Simulation summary

Q: What does hybrid DFT (HSE06) give for a Ga DB (N_3 back-bonds) with added S, Si3N4 on polar GaN, near-interface (0.6 Å deep in GaN, interface 1, Ga-face (0001) GaN/Si3N4) (remark: one site in one model; the defect moves or rebonds away from this site; the site was built around H, so may be tight; a lower structure may be missing; the passivant also bonds to other atoms; not checked against measurements)?
A: The binding energy of S relative to a free S atom (positive if bound), charge state -1 before and after binding is 3.42 eV and the binding energy relative to an isolated S atom with the Fermi level at the conduction band minimum of GaN (positive = bound) is 3.42 eV.

Q: What does DFT (r2SCAN) give for an N vacancy with added S near the interface of SiO2 on the polar faces of GaN (1.3 Å deep in GaN, interface 1, Ga-face (0001) GaN/SiO2) (remark: one site in one model; the defect moves or rebonds away from this site; includes a wider rearrangement of the stack; a lower state of another sort isn't counted; its rebonding leaves an atom further out short of a bond; not checked against measurements)?
A: The binding energy relative to an isolated S atom (positive if bound) with the Fermi level at the valence band maximum of GaN is 2.71 eV and the binding energy relative to an isolated S atom with the Fermi level at midgap of GaN (positive = bound) is 5.07 eV.